crystal & symmetry & system & functional & remark & result \\
\hline
Sn₆Se₁₁S & Cm & - & rev-vdW-DF2 & - & formation energy -0.35 eV/atom \\
Cs₂SeCl₆ (cesium hexachloroselenate) & Fm-3m & (110) facet, 10.9 Å slab & PBEsol & - & calculated smallest direct gap 2.674 eV \\
Cu2NiAsS4 & I-42m & Ag substituting for Cu, 1 in 8 & HSE06 & doubtful: it includes the strain energy of another functional's geometry & substitution energy 0.70 eV \\
(110) InIr₄Y₅ surface & P4/mmm & 7.1 Å slab & N12 & doubtful & density of states within about 0.2 eV of the Fermi level 0.548 states/eV per atom \\
Hf₅Te₄ & I4/m & I_Te center, 1 out of 12 & PBEsol & - & substitution energy 0.77 eV \\
Hf₃Fe₂Si₄ & C2/m & - & PBEsol+DMFT & - & calculated band gap 0.00 eV \\
(010) Cd₂MgTe₃ surface & Cc & 20.6 Å slab & PBEsol & - & ionization energy 5.41 eV \\
La2PtNi4Sb3 & C222 & Sn substituting for Sb (5-fold site), 1 in 9 & r2SCAN & - & density of states within about 0.4 eV of the Fermi level 0.696 states/eV per atom \\
gersdorffite-P213 (nickel sulfarsenide) & - & neutral S_As center, 24-site supercell & PBEsol & - & density of states within about 0.4 eV of the Fermi level 0.517 states/eV per atom \\
(010) ordered Hg₀.₅Zn₀.₅S surface & Cm & 3.9 Å slab & r2SCAN & - & surface energy 0.29 J/m2 \\
SnVS₄ & P2/c & freestanding sheet, thickness 1 layer & LDA & doubtful: differences from other cells or methods may come from unequal k-meshes, smearings or other settings & spin polarisation near the Fermi level 72.83 % \\
BaSrFeO4 & Cmcm & neutral Sr vacancy, 28-atom cell, from the pure elements & PBEsol & - & formation energy 6.40 eV \\